DFT results

Formula  Symmetry  System  Theory  Remark  Result
magnesium cadmium zinc telluride (Mg₃Cd₂ZnTe₆)  P4̄m2  -  SCAN0  -  theoretical bandgap energy 3.18 eV
calcium magnesium vanadium oxide (CaMg₂VO₄)  Cmmm  -  DFT (r2SCAN)  not the ground state  magnetic moment 0.38 μB/atom
Mg₂SrTeO₆  R3̄  -  DFT (r2SCAN)  -  unit-cell parameter a 5.563 Å; c lattice constant 14.20 Å; crystal density 4.709 g/cm^3; mean NN distance 2.002 Å; minimum distance from Sr to its nearest neighbors 2.480 Å; maximum distance from Sr to its first-shell neighbors 2.480 Å
La₃SeS₂  P3̄m1  constrained to the Y₃SeS₂ lattice  DFT (PBEsol)  -  e-ph resistivity at 300 K (I ∥ ab) 11.79 uOhm cm; phonon-limited resistivity along the c axis at 300 K 11.63 uOhm cm; electron-phonon coupling constant λ 0.308; electronic mean free path ℓ at 300 K 10.83 nm
Sc-Au-Pt compound Sc₃Au₂Pt  P4/mmm  -  hybrid DFT (HSE06)  -  theoretical bandgap energy 0.00 eV
platinum tin sulfide (PtSn₃S₈)  R3̄m  -  hybrid DFT (HSE06)  -  theoretical bandgap energy 1.85 eV
C₂Cl₄S₂  P2₁/c  pressurized to 3 GPa  PET-OMat-S+D3(BJ) (machine-learned potential)  -  lowest ω_opt(Γ) (< 0 if imaginary) 43.43 cm-1
sodium ruthenium fluoride (NaRuF₆)  R3̄  +0.5% (0001) biaxial strain  DFT (LDA)  -  maximum spin magnetic moment on a single atom 2.030 μ_B